First-principles data

La<sub>5</sub>Ge<sub>3</sub> (lanthanum germanide) [P6<sub>3</sub>/mcm, #193], (0001) face by r²SCAN+rVV10 -> surface energy γ 0.93 J/m2
δ-Gd<sub>2</sub>Si<sub>2</sub>O<sub>7</sub> [Pnma, #62], (100) face by DFT (r2SCAN) -> surface energy γ 1.01 J/m2
CuSc15O24 [R-3], (0001) surface by DFT (r2SCAN) -> surface energy γ 1.17 J/m2
Ta6FeIr [Pm-3], (110) surface by DFT (r2SCAN) -> surface energy γ 3.14 J/m2
HfTiAl<sub>2</sub> intermetallic [I4/mmm, #139], (110) face by DFT (r2SCAN) -> surface energy γ 2.03 J/m2
Cd<sub>4</sub>Se<sub>3</sub>S [Pmn2<sub>1</sub>, #31], (010) face by r²SCAN+rVV10 -> surface energy γ 0.45 J/m2
K<sub>3</sub>RhHfSb<sub>3</sub>F<sub>24</sub> [Pmm2, #25], (102) face by DFT (r2SCAN) (remark: may be polar) -> surface energy γ 0.17 J/m2
AlHfF7 [Pnma], (110) surface, another cut by DFT (r2SCAN) -> surface energy γ 0.72 J/m2
CuSbTe [P-3m1, #164], (10-10) face by DFT (r2SCAN) (remark: perhaps lowered by a distortion) -> surface energy γ 0.35 J/m2
Li<sub>3</sub>ScAl<sub>2</sub>C<sub>3</sub> (lithium scandium aluminum carbide) [Imm2, #44], (100) face by DFT (r2SCAN) -> surface energy γ 1.13 J/m2
HfZn intermetallic [Pm-3m, #221], (221) face by DFT (PBEsol) -> surface energy γ 2.12 J/m2
PtGaSi [P4/nmm], (201) surface by DFT (r2SCAN) -> surface energy γ 1.09 J/m2